DFT results

Crystal	Space group	System	Theory	Remark	Result
Pb5CdSe3Te3	Pmm2	neutral Te vacancy (site 3 of 3), 24-atom cell	PBEsol	-	calculated HOMO-LUMO gap 0.000 eV
AlIrRuZr	F-43m, no. 216	ruthenium-site palladium (Pd_Ru), on 1 of 8 sublattice sites	HSE06	-	calculated HOMO-LUMO gap 0.000 eV
HfPdSi	Pnma, no. 62	neutral palladium interstitial (Pd_i), cell size N_atoms = 24	HSE06	-	calculated HOMO-LUMO gap 0.000 eV
K3O8V	I-42m, no. 121	-	HSE06	-	calculated HOMO-LUMO gap 3.058 eV
CaN2Sn	I-42d, no. 122	nitrogen-site carbon (C_N), on 1 of 16 sublattice sites	LDA	-	calculated HOMO-LUMO gap 0.297 eV
In3PAsSb	Pm	Si substituting for As (site 1 of 2), 1 in 4	r2SCAN	-	calculated HOMO-LUMO gap 0.000 eV
wolframite-type magnesium molybdate	P2/c, no. 13	magnesium-site hafnium (Hf_Mg), on 1 of 4 sublattice sites	DSH	-	calculated HOMO-LUMO gap 2.154 eV; total spin moment ms of the cell 2 μ_B; maximum site-projected spin moment 0.612 μ_B
Al4As3Sb	I212121	neutral H interstitial, 32-atom cell	HSE06	-	calculated HOMO-LUMO gap 0.000 eV
As6Ga7InP2	Cmm2, no. 35	neutral arsenic-on-gallium antisite (As_Ga) (site 1 of 5), cell size N_atoms = 32	DSH	-	calculated HOMO-LUMO gap 0.182 eV
Ca2CrNbO6	P21/c	neutral Nb vacancy, 40-atom cell	PBEsol	not the ground state	calculated HOMO-LUMO gap 0.000 eV
cubic boron monoarsenide	F-43m, no. 216	boron-site nickel (Ni_B), on 1 of 27 sublattice sites	CAM-B3LYP	-	calculated HOMO-LUMO gap 0.000 eV
Zr2TiPdNi3As4	Pm	Pt substituting for Pd, 1 in 4	r2SCAN+rVV10	-	calculated HOMO-LUMO gap 0.000 eV
AlGa6N3P4	R3m, no. 160	neutral aluminum-on-gallium antisite (Al_Ga) (site 2 of 6), cell size N_atoms = 42	PBEsol	doubtful: it relaxed to a cell whose proportions differ from the given one's by over 8%	calculated HOMO-LUMO gap 0.000 eV
Ru3Sn7	Im-3m, no. 229	tin-site indium (In_Sn) (4-fold site), dopant: In, 7.14%	r2SCAN	-	calculated HOMO-LUMO gap 0.000 eV
K2LiBO3	C2	Hg substituting for B, 1 in 4	DD-r2SCANH	-	calculated HOMO-LUMO gap 4.936 eV; total spin moment ms of the cell 1 μ_B; maximum site-projected spin moment 0.758 μ_B
ilmenite-type calcium tin oxide	-	tin-site copper (Cu_Sn), on 1 of 6 sublattice sites	DD-RSH-CAM	-	calculated HOMO-LUMO gap 0.000 eV; total spin moment ms of the cell 1 μ_B; maximum site-projected spin moment 1.271 μ_B